Computed values

gaseous NiCl2(thf)⁺, doublet, in loosely held pieces, cation of: dichloro(tetrahydrofuran)nickel; ωB97X-D3(BJ) (remark: DFT may falsely share the charge between the ion's pieces); Hirshfeld charge on the Ni atom: 0.20 e; least positive Hirshfeld charge on one Cl atom: -0.20 e; most positive Hirshfeld charge on one Cl atom: 0.12 e; Hirshfeld spin population on the Ni atom: 1.00; Hirshfeld spin population on each Cl atom: 0.00
amorphous SiOCN with 11% H (modelled as Si40O40N18C10H14), reaction Si-O + H2 → Si-H + H-O of one molecule with one Si-O bond, at one 1.66 Å bond picked for a low product, with the attacked Si bonded to 2 O, 1 N and 1 C, and the leaving O to 2 Si at an angle of 172° to the bond, at the transition state; r²SCAN+rVV10 (remark: the glass is a bond-switching model); imaginary wavenumber with the rest of the glass held still: 974 cm-1; distance from the attacked Si to the leaving O: 2.05 Å; distance from the attacked Si to the molecule's attacking H: 1.70 Å; distance from the molecule's attacking H to the transferred H: 0.94 Å; distance from the leaving O to the transferred H: 1.29 Å
non-polar Pbcn phase of HfO2, in-plane lattice fixed to the polar phase's (001) plane at +2% biaxial strain, most stable orientation of this phase; DFT-LDA (remark: not checked against measurements); energy relative to the polar Pca21 film: 169.2 meV per formula unit
aqueous conversion of [Ce(C6H4O2)(H2O)7]⁺ (tricapped trigonal prismatic, doublet, ligand bound by 2 phenolic O) to [Ce(C6H4O2)(H2O)5]⁺ (capped trigonal prismatic, doublet, ligand bound by 2 phenolic O), balanced by liquid water; ligand, in any protonation state: catecholate; PBE0-D3(BJ)/SMD//B3LYP-D4 with no outer waters (remark: not checked against measurements); standard Gibbs energy change at 25 °C: -17.4 kJ/mol
one Fe atom on free-standing pristine monolayer 1T-TiS2; RPBE on r²SCAN+rVV10 geometries (remark: the same calculation in r2SCAN+rVV10 missed its lab check); binding energy (at its deepest site, against the free atom, positive if bound): 3.76 eV; energy relative to the free atom (at the transition state for passing through): -1.92 eV
Al(111) with one Al atom 4.7 Å below the surface replaced by Ni; RPBE on rescaled rev-vdW-DF2 geometries (remark: the same calculation in rev-vdW-DF2 missed its lab check on pure metals); substitution energy (Ni taken from ferromagnetic solid Ni, Al returned to solid Al): -0.75 eV
K + Ni system (two neutral atoms in free space), zero of energy at infinitely separated atoms, lowest electronic state obtained; scalar-relativistic Hartree-Fock (remark: not checked against measurements); interaction energy (1.8 Å apart): 5.610 eV; interaction energy (2 Å apart): 3.871 eV; interaction energy (2.2 Å apart): 2.838 eV
gaseous PO(OMe)2, name: dimethoxooxophosphorus; binary-encounter-Bethe (BEB) theory on Hartree-Fock orbitals with an ωB97M-V threshold (remark: not checked against measurements); total electron-impact ionization cross section at 10 eV: 0.0879 Å²; total electron-impact ionization cross section at 12 eV: 0.233 Å²; total electron-impact ionization cross section at 15 eV: 0.790 Å²; total electron-impact ionization cross section at 20 eV: 2.79 Å²; total electron-impact ionization cross section at 30 eV: 6.64 Å²; total electron-impact ionization cross section at 50 eV: 10.4 Å²
Ta(NtBu)(NEt2)3 adsorbed on bare cubic TaN(100), distorted, coverage 0.43 × 10¹⁴ cm⁻², molecular state; rev-vdW-DF2 (remark: the thin slab distorts; the surface is metastable, as it has a lower form); shortest bond from adsorbate Ta to surface N: 1.93 Å
benzaldehyde adsorbed on bare Cu2O(111), coverage 0.81 × 10¹⁴ cm⁻², molecular state; r²SCAN+rVV10; shortest bond from adsorbate C to surface Cu: 2.14 Å; shortest bond from adsorbate O to surface Cu: 1.89 Å; largest change in C-O bond length on adsorption: 0.049 Å; largest change in C-C bond length on adsorption: -0.030 Å; largest change in C-H bond length on adsorption: -0.014 Å
a-SiO2 (4.1 OH/nm²), reaction O-H* + Hf(MeCp)2Me2 → O-Hf(MeCp)Me2* + MeCpH (Hf(MeCp)2Me2 = dimethylbis(methylcyclopentadienyl)hafnium), in-plane cell area 1.45 nm², pressure of the gas 10 Pa; transition-state theory on r²SCAN+rVV10 (remark: this method missed its lab check on sticking probabilities; one patch of a glass that a learned potential made; the saddle may be that of another motion; the slab has a lower form; with estimated vibrations); log10 of the prefactor of the reaction from the adsorbed state in s⁻¹ (250 °C): 11.1; log10 of the rate constant of the reaction from the adsorbed state in s⁻¹ (250 °C): -0.5
AlB2-type YB2 (P6/mmm, hexagonal); RPBE + Boltzmann transport with electron-phonon scattering (remark: the same calculation in r2SCAN missed its lab check on Hall coefficients for a constant mean free path; the functionals disagree on the Hall coefficient's sign); ordinary weak-field Hall coefficient at 295 K (negative if electron-like) (field along a): 0.490 ×10⁻¹⁰ m³/C; ordinary weak-field Hall coefficient at 295 K (negative if electron-like) (field along c): -1.30 ×10⁻¹⁰ m³/C; ordinary weak-field Hall coefficient at 295 K (negative if electron-like) (averaged over directions): -0.108 ×10⁻¹⁰ m³/C
rock-salt LaSb (Fm-3m), r2SCAN structure; LAK + Boltzmann transport with a constant mean free path (remark: the same calculation in r2SCAN missed its lab check; without dispersion, so weakly bound layers or chains may lie too far apart; its Fermi surface is small, so slight doping could change this greatly); ordinary weak-field Hall coefficient at 295 K (negative if electron-like): -88.3 ×10⁻¹⁰ m³/C
vapor-phase oxidative addition (OA) step Fe(CO)4 + H2 → FeH2(CO)4; PW6B95-D3(BJ)//ωB97X-D3(BJ) (remark: the same calculation in ωB97M-V missed its lab check on transition metals' reaction enthalpies); reaction enthalpy at 298 K: -69.3 kJ/mol
Fe + Ba system (two neutral atoms in free space), zero of energy at infinitely separated atoms, lowest electronic state obtained; scalar-relativistic ωB97M-V (remark: not checked against measurements); interaction energy (0.7 Å apart): 670.5 eV; interaction energy (0.8 Å apart): 404.5 eV; interaction energy (0.9 Å apart): 242.6 eV; interaction energy (1 Å apart): 146.8 eV; interaction energy (1.1 Å apart): 90.46 eV; interaction energy (1.2 Å apart): 56.39 eV
bare Mo(110) surface, tricarbonyl(trimethylenemethane)ruthenium adsorbed on a full inhibitor layer of butanal (bound by butanal → C4H7O* + ½ H2; 5.9 per nm²), less one molecule per cell,, in-plane cell area 1.54 nm², pressure of the gas 10 Pa; transition-state theory on r²SCAN+rVV10 (remark: not checked against measurements; with estimated vibrations); log10 of the equilibrium fractional coverage by the intact molecule, ignoring reactions (250 °C): -10.8
GaN (gallium nitride), F in an interstitial position, charge 0, spin 1/2, about Cs symmetry, nucleus: Ga with 4 N at 1.93 to 1.95 Å, 4.1 Å from the atom with the most spin, mean of 2 alike; r²SCAN on HSE06 geometries (remark: this charge is never the stable one); net spin on the atom (in its Voronoi cell): 0.003 electrons
C2H2(ads) on HfSi(210) (Si-term., b < c < a); rev-vdW-DF2; shortest bond from adsorbate C to surface Si: 1.94 Å; shortest bond from adsorbate C to surface Hf: 2.32 Å; C-H bond length within the adsorbate: 1.10 Å; C-C bond length within the adsorbate: 1.45 Å
interstitial H in non-crystalline In-Zn oxide of metal ratio In:Zn = 5:1; HSE06 hybrid DFT (remark: a learned potential made the glass; not checked against measurements; the RPA puts such levels lower in energy; some of its traps are shallow in r2SCAN, and may ionise in a larger cell); standard deviation over sites of the transition level (+1/-1): 0.22 eV; standard deviation over sites of the transition level (+1/-1, after any downhill hop at each charge): 0.20 eV
Ru-site Ti in amorphous Ru70Ta30, arithmetic mean over sites; RPBE on r²SCAN geometries (remark: not checked against measurements; a learned potential made the glass); substitution energy (against bulk Ti and bulk Ru): -0.55 eV
Si, S on a lattice site next to Cl in an interstitial position, charge +1, atom: Cl with 1 Si at 2.05 Å and 1 S at 2.63 Å, part of the defect; r²SCAN ΔSCF (remark: such values missed their lab check, which had only other elements; one k-point can split like atoms by about 0.3 eV); core-level Cl 2p binding-energy shift (relative to interstitial Cl at charge +1): -1.20 eV; initial-state part of the Cl 2p shift (relative to interstitial Cl at charge +1): -1.35 eV; final-state (screening) part of the Cl 2p shift (relative to interstitial Cl at charge +1): 0.15 eV
V_O near the a-HfO2/1L-WS2 interface, site in the amorphous HfO2 film, 1.1 Å off interface 1, CN = 2 (Hf); r²SCAN+rVV10 (remark: one site in one model; one charge is only metastable; the defect moves or rebonds away from this site; a lower structure may be missing; the same calculation in HSE06 missed its lab check); transition level above valence band of monolayer WS2 (+2/+1): 3.07 eV
Nb-Ga compound Nb5Ga4 (P6_3/mcm, hexagonal), DFT-r2SCAN optimised crystal structure; r²SCAN+SOC; ballistic conductance per area (across the (0001) plane): 0.290 ×10¹⁵ S/m²; ballistic conductance per area (across the (10-10) plane): 0.255 ×10¹⁵ S/m²; ballistic conductance per area (across the (11-20) plane): 0.255 ×10¹⁵ S/m²; ballistic conductance per area (across the (10-11) plane): 0.287 ×10¹⁵ S/m²
gas-phase dissociation Ga(EtCp)Me⁺ → Ga(EtCp) + CH3⁺; ωB97M-V//ωB97X-D3(BJ) (remark: not checked against measurements); dissociation energy at 0 K: 4.85 eV